{"formula": "ilmenite-type LiNbO3", "sg": "R-3", "xc": "GLLB-SC", "remark": "doubtful", "mean electron effective mass [m_e]": 3.13}
{"formula": "CsScS2", "sg": "R-3m, #166", "xc": "WC", "mean electron effective mass [m_e]": 0.52}
{"formula": "wurtzite BP", "xc": "GFN1-xTB (tight binding)", "mean electron effective mass [m_e]": 0.54, "observed": "BP (zincblende, F-43m): electron mass 0.67 m_e (300 K)"}
{"formula": "CdZrO3", "sg": "R-3c, #167", "xc": "DFT (r2SCAN)", "mean electron effective mass [m_e]": 0.40}
{"formula": "C2H4N4", "sg": "P21/c", "case": "at 1.5 GPa", "xc": "HSEsol", "mean electron effective mass [m_e]": 1.49}
{"formula": "HfZr3O8", "sg": "P1, #1", "case": "+0.75% biaxial strain in the (001) plane", "xc": "DFT (PBEsol)", "mean electron effective mass [m_e]": 1.75}
{"formula": "Mg2SnSiN4", "sg": "I-42m, #121", "case": "at 4.5 GPa", "xc": "DFT (r2SCAN)", "mean electron effective mass [m_e]": 0.26}
{"formula": "C14H8Se2", "sg": "P21/c, #14", "xc": "DFT (LDA)", "mean electron effective mass [m_e]": 2.24}
{"formula": "C6H8O4", "sg": "P1", "case": "at 1 GPa", "xc": "TASK", "remark": "doubtful", "mean electron effective mass [m_e]": 2.79}
{"formula": "In2GaP2As", "sg": "Cm, #8", "xc": "DFT (r2SCAN)", "mean electron effective mass [m_e]": 0.07}
{"formula": "Na4SrTe2F2", "sg": "P4/mmm", "xc": "DFT (LDA)", "mean electron effective mass [m_e]": 0.35}
{"formula": "C4H2N4S4", "sg": "C2/c, #15", "case": "at 4.5 GPa", "xc": "rVV10", "remark": "doubtful: two programs disagree under rVV10", "mean electron effective mass [m_e]": 2.03}
{"formula": "Se2S", "sg": "P1, #1", "case": "-3.6% biaxial strain in the (001) plane, other dimensions held", "xc": "r²SCAN+D3(BJ)", "mean electron effective mass [m_e]": 0.32}
{"formula": "Sc6WO12", "sg": "R-3, #148", "case": "-2% uniaxial strain along [1-100]", "xc": "DFT (r2SCAN)", "remark": "doubtful", "mean electron effective mass [m_e]": 4.07}
{"formula": "W3Se3S2Te", "sg": "Cm", "case": "+6.75% shear strain between [100] and [010]", "xc": "r²SCAN+D3(BJ)", "mean electron effective mass [m_e]": 0.64}
{"formula": "LuAgS2", "sg": "I41md, #109", "case": "at 1.5 GPa", "xc": "hybrid DFT (HSE06)", "mean electron effective mass [m_e]": 0.27}
{"formula": "Na2Li2SrP2", "sg": "R-3m, #166", "xc": "DFT (r2SCAN)", "mean electron effective mass [m_e]": 0.42}
{"formula": "Sr2LiO2I", "sg": "R-3m, #166", "xc": "DFT (PBEsol)", "mean electron effective mass [m_e]": 0.42}
{"formula": "BiCrCl6", "sg": "C2", "case": "on the lattice of BiCrBr6", "xc": "MGGAC", "remark": "doubtful", "mean electron effective mass [m_e]": 3.18}
{"formula": "α-Al4SiC4", "case": "-2% biaxial strain in the (0001) plane", "xc": "hybrid DFT (HSE06)", "mean electron effective mass [m_e]": 0.33}
{"formula": "C4H6I2N2Zn", "sg": "Cmcm, #63", "case": "at 8 GPa", "xc": "DFT (LDA)", "mean electron effective mass [m_e]": 1.05}
{"formula": "C8H26Al2N4", "sg": "P-1, #2", "xc": "rVV10", "remark": "doubtful: the cell isn't fully relaxed", "mean electron effective mass [m_e]": 1.15}
{"formula": "Mg2Al2Se5", "sg": "P-3m1, #164", "xc": "DFT (r2SCAN)", "mean electron effective mass [m_e]": 0.21}
{"formula": "C16H12N2O8PtS4", "sg": "P-1", "case": "at 2 GPa", "xc": "HISS+SOC", "mean electron effective mass [m_e]": 1.09}